| formula | symmetry | case | method | remark | result |
|---|---|---|---|---|---|
| intermetallic Ni2AuZn | C2/m, #12 | - | rev-vdW-DF2 | - | density of states within about 0.4 eV of the Fermi energy 1.001 states/eV per atom; spin polarisation near the Fermi level -26.33 %; maximum spin magnetic moment on a single atom 0.259 μB |
| Cd4SSeTe2 | P3m1 | - | r2SCAN | - | lowest q = 0 optical phonon frequency ν_opt (minus sign if imaginary) 23.71 cm^-1 |
| Cd6HgSe3Te4 | R3m, #160 | - | PBEsol | - | mean atomic volume 31.6 Å³ per atom |
| NaAlPoTe | Ima2, #46 | - | vdW-DF-C09 | doubtful | directional harmonic mean hole mass ⟨1/mh*⟩⁻¹ 0.584 m_0 |
| FrCs2I3Br6 | C2/m, #12 | - | r2SCAN | - | calculated minimum direct band gap 2.183 eV |
| aluminum scandium indium nitride (AlScIn2N4) | Cmmm, #65 | - | MACE-MPA-0 (machine-learned potential) | - | lowest q = 0 optical phonon frequency ν_opt (minus sign if imaginary) -61.46 cm^-1 |
| CdZn4S4Se | I-4m2 | - | WC | doubtful: it includes the strain energy of another functional's geometry | E_form -0.75 eV per atom |
| In5As4Sb | I-4m2 | - | HSE06 | doubtful: the gap is so narrow that the bands may be inverted | electron effective mass 0.01 m_0 |
| intermetallic ZrCu2Ga2 | I4/mmm, #139 | - | LDA | - | density of states within about 0.2 eV of the Fermi energy 0.421 states/eV per atom |
| intermetallic Sr2Sn | Fm-3m, #225 | external pressure of 8 GPa | PBEsol on HSE06 bands+SOC | - | directionally averaged electron mobility at 300 K 81.32 cm²/Vs; isotropically averaged hole mobility (T = 300 K) 50.35 cm²/Vs |
| Al4PSb3 | P3m1, #156 | - | r2SCAN | - | crystallographic density Dx 3.865 g cm⁻³; mean nearest-neighbour distance 2.556 Å; lattice parameter a 4.231 Å; cell length c 13.97 Å; ⟨d⟩ from the Al site to its 4 NNs 2.603 Å |
| lanthanum cobalt nickel oxide (La2CoNiO6) | R-3, #148 | - | r2SCAN+SOC | doubtful: the run may have ended in a false, metastable or unconverged electronic or spin state | net spin moment 0.29 μ_B/atom |
| Fr2AgGaF6 | Fm-3m | +1.5% biaxial strain in the (111) plane | HSE06 | - | mean atomic volume 18.5 Å³ per atom |
| intermetallic Zr2Hf3Ir | R-3m, #166 | - | r2SCAN+rVV10 | - | E_form -0.38 eV per atom |
| Cd3Zn4Se7 | R3m | +2% biaxial strain in the (0001) plane, other dimensions held | HSE06 | without LO-TO splitting | top zone-centre optical mode 232 cm^-1 |
| TaMo7 | Im-3m | - | r2SCAN-L | - | density of states within about 0.2 eV of the Fermi energy 0.599 states/eV per atom |